We ran mTASK on a neutral Ti vacancy (next to 3 N) in Ti8N4O (P-4m2) (26-atom cell) and found that its density of states within about 0.4 eV of the Fermi level is 0.501 states/eV per atom.

We ran PBEsol on a v_{Ni}⁰ center in orthorhombic Fe5Pt2Ni (#55) (32 atoms/cell) and found that its density of states within about 0.4 eV of the Fermi level is 1.040 states/eV per atom, its spin polarisation near the Fermi level is -25.22 %, its net spin moment of the cell is 58 μB and its largest spin moment on one atom is 2.770 μB.

We ran r2SCAN on a v_{O}⁰ center (next to 2 Fe) in orthorhombic Pb2FeNbO6 (#38) (30 atoms/cell) (remark: not the ground state) and found that its density of states within about 0.4 eV of the Fermi level is 0.158 states/eV per atom, its spin polarisation near the Fermi level is -81.14 %, its net spin moment of the cell is 12.99 μB and its largest spin moment on one atom is 4.019 μB.

We ran LDA on orthorhombic MnFe2Ni9 (#65) and found that its density of states within about 0.4 eV of the Fermi level is 0.894 states/eV per atom, its spin polarisation near the Fermi level is -30.35 % and its largest spin moment on one atom is 3.245 μB.

When an As_{Ge} center in hexagonal HfPdGe (#186) (1 out of 12) is calculated with r2SCAN, the density of states within about 0.4 eV of the Fermi level is 0.263 states/eV per atom.

We ran HSE06 on a v_{Ce}⁰ center in monoclinic Sr2CeIrO6 (#14) (40 atoms/cell) and found that its density of states within about 0.4 eV of the Fermi level is 0.004 states/eV per atom and its net spin moment of the cell is 8 μB.

When orthorhombic TaW2B4 (#71) is calculated with HSE06, the density of states within about 0.4 eV of the Fermi level is 0.265 states/eV per atom.

When Ca2Cr3O8 (C2/m) is calculated with r2SCAN+rVV10, the density of states within about 0.4 eV of the Fermi level is 0.333 states/eV per atom, the spin polarisation near the Fermi level is 100 % and the largest spin moment on one atom is 1.950 μB.

When BiRu3O6 (R3) is calculated with HISS, the density of states within about 0.4 eV of the Fermi level is 0.360 states/eV per atom.

We ran vdW-DF2 on monoclinic SnGe2 (#8) (remark: doubtful: the average over energy may be far from the value at the Fermi level itself, and can even change the other way) and found that its density of states within about 0.4 eV of the Fermi level is 0.108 states/eV per atom.

When a Ta_{Pd} center in L12 PdCu3 (#221) (1 out of 8) is calculated with AM05, the density of states within about 0.4 eV of the Fermi level is 0.427 states/eV per atom.

We ran r2SCAN on orthorhombic WTi3O8 (#71) and found that its density of states within about 0.4 eV of the Fermi level is 0.396 states/eV per atom, its spin polarisation near the Fermi level is 55.20 % and its largest spin moment on one atom is 0.586 μB.